Ru(0001) (clean surface), Zn atom (in CH3Zn; bonded to C, and to 3 Ru of the surface) of reacted ZnMe2 (split into CH3Zn (on Ru) and CH3 (on Ru)), coverage = 0.99/nm2; PBEsol ΔSCF on r2SCAN+rVV10 geometries (remark: not checked against measurements; other products may be lower); core-level Zn 2p3/2 binding-energy shift (relative to Zn bonded to 2 C in gaseous ZnMe2, after adding the adsorbate-free surface's work function) -2.62 eV
amorphous Al₂O₃ with 7.2 OH per 100 Å² of surface, reaction O-[C5H15N2Si]* + MoO2Cl2 → O-MoO2Cl* + [C5H15N2Si]Cl at a full inhibitor layer of tris(dimethylamino)(methyl)silane (bound by SiMe(NMe2)3 + H* → SiC5H15N2* + C2H7N; 1.8 per nm²), less one molecule per cell,, in-plane cell area 1.11 nm²; optB88-vdW//r2SCAN+rVV10 (remark: not checked against measurements; an unconfirmed saddle; one patch of a glass that a learned potential made; the slab has a lower form); ΔE‡ relative to the separated reactants -0.38 eV; activation energy E_a referenced to the adsorbed state 1.09 eV
a-In–Ga–Zn–O with cation ratio In:Ga:Zn = 3:1:1, O atom (neighbours Zn at 2.02 Å (which has 4 O), In at 2.06 Å (4 O), In at 2.22 Å (6 O), Zn at 2.22 Å (5 O); 2.63 Å from the defect) at an O vacancy holding two H (charge 0; as two H on metals; the missing O was bonded to 1 In and 3 Zn; nearest metals Zn at 1.9 Å, Zn at 2.1 Å, In at 2.1 Å, Zn at 2.8 Å and Zn at 3.3 Å); HSE06 ΔSCF on r2SCAN geometries (remark: not checked against measurements; a learned potential made the glass); XPS chemical shift ΔE_b of the O 1s level relative to its mean in the defect-free film -0.01 eV
wurtzite Al₀.₈₃Sc₀.₁₇N doped with 8.33% Y on the cation sites, zero pressure, single Al₃₆Sc₈Y₄N₄₈ SQS realization, lowest switching path found with all atoms free to move independently, 48 f.u.; r2SCAN+rVV10; V‡ per cation site 23.30 Å³; transition-state c/a ratio 1.556; theoretical band gap (at the transition state) 3.33 eV
low-density amorphous InGaZnO₄ (5.24 g/cm³), Ga atom (bonded to 4 O and 1 H; to 4 O without the defect; 1.85 Å from the defect) at an O vacancy holding two H (charge +2; as one H on metal and a hydroxyl; the missing O was bonded to 2 Ga and 1 Zn; nearest metals Ga at 1.9 Å, Ga at 1.9 Å, Zn at 2.6 Å, In at 3.6 Å and Ga at 3.8 Å); HSE06 on r2SCAN geometries (remark: such values missed their lab check; a learned potential made the glass); ⁷¹Ga quadrupole coupling constant (C_Q) 27.8 MHz
gaseous CH2Ph, name: benzyl radical; r2SCAN-D4//ωB97X-D3(BJ) (remark: not checked against measurements); vertical ionisation energy (VIE) 7.36 eV; vertical electron affinity 0.68 eV; anion vertical detachment energy 0.81 eV
Σ5 (310)[001] symmetric tilt grain boundary in CsCl-type IrAl containing interstitial H, 1 solute atom per 0.85 nm²; r²SCAN (remark: not checked against measurements); change in Griffith work of interfacial separation per solute atom (Rice-Wang, negative if embrittling), solute kept at the site where cleavage finds it -0.80 eV; change in the Griffith work of interfacial separation due to the solute (solute left at the site where cleavage finds it) -0.15 J m⁻²; interstitial free-surface segregation energy relative to bulk IrAl, solute left where the cleavage places it (negative when bound) -2.42 eV
5-fold site of α-AlF₃(011̄2), ligand transfer F* + BBr3 → Br* + BFBr2, which hands Br to a top Al atom (originally bonded to 5 F), 1.92 nm² slab cell; rev-vdW-DF2//r2SCAN+rVV10 (remark: not checked against measurements; the ligand ends on another atom); reaction energy ΔE = E(separated products) − E(separated reactants) -0.26 eV; E_des of the gaseous product 0.78 eV
gas-phase reaction between MoO₂Br₂ and HCHO yielding the addition product Mo(HCOO)(OH)Br₂; ωB97X-D3(BJ); H···C separation in the product after cleavage of this bond 3.49 Å; Mayer bond order (MBO) of the cleaved H–C bond in the product 0.00; interatomic distance R(H-O) of the newly created bond in the product 0.97 Å; Mayer bond order of the new H-O bond in the product 0.94; interatomic distance R(C-O) of the newly created bond in the product 1.24 Å; Mayer bond order of the new C-O bond in the product 1.52
zincblende gallium arsenide in F4̄3m, No. 216, Niᵢ center, uncharged; r²SCAN; on-site IFC of Ni (softest axis) 1.3 eV/Å²; on-site force constant of Ni along the intermediate principal axis 4.5 eV/Å²; on-site spring constant k_max of nickel in the direction of greatest stiffness 4.5 eV/Å²
Pca2₁ HfO₂ with 6.25% Nd on cation sites, compensated by vacancies on 1.56% of O sites, cell and ions relaxed to zero stress, single Hf₃₀Nd₂O₆₃ SQS cell; r2SCAN+rVV10; effective coordination number of Nd 6.5; average bond distance of Nd to its bonded neighbors 2.344 Å; effective coordination number of Hf 6.6; average bond distance of Hf to its bonded neighbors 2.129 Å; effective coordination number of O 3.3; average bond distance of O to its bonded neighbors 2.134 Å
cubic indium oxide, Gd_In center, Wyckoff position 24d, coordinated by 6 O at an average distance of 2.19 Å; HSE (remark: this charge state isn't settled); nearest-neighbour Gd–O distance, charge state +2 2.23 Å; gadolinium displacement from the lattice site in the +2 charge state 0.20 Å; nearest-neighbour Gd–O distance, charge state 0 2.23 Å; gadolinium displacement from the lattice site in the 0 charge state 0.01 Å
gas-phase reaction ZnH(iPr) → ZnH2 + propene; PBE0-D3(BJ) (remark: not checked against measurements); molar enthalpy of reaction, Δ_rH_m, at 298 K 93.9 kJ mol⁻¹; reaction entropy at a temperature of 298 K and a pressure of 1 bar 138 J/(mol K)
non-crystalline In-Ga oxide of metal composition In:Ga = 3:1, In atom (bonded to 6 O; 3.12 Å from the defect) at interstitial H (charge +1; as a hydroxyl; nearest metals In at 2.8 Å, Ga at 2.9 Å, In at 2.9 Å, In at 3.1 Å and In at 3.1 Å); HSE06 on r2SCAN geometries (remark: such values missed their lab check, which had only other elements; a learned potential made the glass; includes a lasting rearrangement of the glass); C_Q (e²qQ/h) of ¹¹⁵In 265 MHz
layered hexagonal (held flat) Al0.75Sc0.25N with Zn on 2.08% of the cation sites and O on 2.08% of the anion sites, stress-free, one quasi-random Al35Sc12ZnN47O cell; r2SCAN+rVV10; effective coordination number of N 4.6; average bond distance of N to its bonded neighbors 1.995 Å; effective coordination number of O 4.3; average bond distance of O to its bonded neighbors 2.044 Å
SiBCN glass (H atomic fraction 8%, model stoichiometry Si₂₈B₂₄N₅₄C₈H₁₀), reaction B-N + H2 → B-H + H-N of one molecule with one B-N bond, at one 1.49 Å bond picked as typical, with the attacked B bonded to 2 N and 1 C, and the leaving N to 1 B and 2 Si at angles of 104° and 129° to the bond, at the transition state; r2SCAN+rVV10 (remark: the glass is a bond-switching model; other bonds change too); imaginary normal-mode frequency with the remainder of the glass matrix immobilized 1213 cm-1; B···N separation of the attacked centre and the leaving atom 1.82 Å; separation between the B under attack and the incoming molecule's attacking H 1.32 Å; distance of the transferred hydrogen from the incoming molecule's attacking hydrogen 1.04 Å; distance of the transferred hydrogen atom from the leaving nitrogen atom 1.34 Å